First-principles data

According to r2SCAN, a free-standing 3.02 nm thick (0001) film of MoP [P-6m2] (19 atomic layers, both faces Mo-terminated, with 5.5 N atoms/nm² adsorbed in an ordered layer on the top face) has an electronic density of states D(E<sub>F</sub>) per atom of the conducting material of 0.461 states/(eV atom).